DFT results

- CH$_2$CHC* → CHCHC* + H* on the Mo/N-terminated β-Mo$_2$N(001) surface: rev-vdW-DF2 d$_{TS}$(C-H), breaking bond 1.53 Å, magnitude of the imaginary frequency at the transition state in the rigid-slab approximation 1106 1/cm, net charge on the adsorbate at the saddle point (Bader partitioning) -1.30 e, ZPE correction to the forward barrier -0.17 eV
- hexagonal Ru [P6$_3$/mmc, hexagonal], free-standing (11$\bar{2}$0) nanofilm (thickness 0.27 nm), conduction along [1$\bar{1}$00] at 300 K, 2 atomic planes thick: RPBE on rescaled r2SCAN geometries (remark: not checked against measurements; functionals differ widely on its moments) ballistic Landauer conductance per unit width at μ − E$_F$ = -0.2 eV 4.80 G₀/nm, ballistic Landauer conductance per unit width at μ − E$_F$ = -0.1 eV 4.79 G₀/nm, ballistic Landauer conductance per unit width at μ − E$_F$ = +0.1 eV 3.56 G₀/nm, ballistic Landauer conductance per unit width at μ − E$_F$ = +0.2 eV 3.34 G₀/nm